1. CaBiFe2O6 [R3]: r2SCAN+U nearest neighbours (Fe–O) 1.96 Å, nearest neighbours (Bi–O) 2.26 Å, nearest neighbours (Ca–O) 2.32 Å
2. Tm4Ir7Ge6 [Im-3m]: r²SCAN electrons per atom (filled shells, Tm 5d) 2.2, band centre from the Fermi level (filled shells, Tm 5d) -3.65 eV, electrons per atom (filled shells, Ir 5d) 8.0, band centre from the Fermi level (filled shells, Ir 5d) -3.07 eV, electrons per atom (filled shells, Ge 4s) 1.3, band centre from the Fermi level (filled shells, Ge 4s) -9.55 eV
3. Ac2Sn2O7 [Fd-3m]: r2SCAN + SOC valence spin splitting 0.00 meV, valence spin splitting coefficient α 0.00 eV Å, conduction spin splitting 0.00 meV, conduction spin splitting coefficient α 0.00 eV Å
4. SrIr4Bi12 [Im-3]: r2SCAN+rVV10 absorption of a small sphere in water (400 to 700 nm) 11 μm²/μm³, absorption of a small sphere in water (700 to 1350 nm) 2.8 μm²/μm³
5. Cs3RbCr2Br9 [P-3m1]: r2SCAN+U+rVV10 shifted to the HSE06 gap refractive index at 589 nm (across c) 1.90, refractive index at 589 nm (along c) 1.85
6. La2Ni2Cu3 [C2/m]: r²SCAN mean Bader charge (La) 1.25 e, mean Bader charge (Ni) -0.60 e, mean Bader charge (Cu) -0.44 e
7. Sr2Pd3AgZn4 [P-4m2]: r²SCAN absorption of a small sphere in water (400 to 700 nm) 30 μm²/μm³, absorption of a small sphere in water (700 to 1350 nm) 3.9 μm²/μm³
8. NaTlPuBr6 [P-31c]: r2SCAN+U electrons per atom (filled shells, Tl 6s) 2.0, band centre from the valence band top (filled shells, Tl 6s) -3.43 eV, electrons per atom (filled shells, Tl 6p) 0.7, electrons per atom (filled shells, Pu 6d) 2.3, electrons per atom (filled shells, Pu 5f) 4.9, band centre from the valence band top (filled shells, Pu 5f) -2.23 eV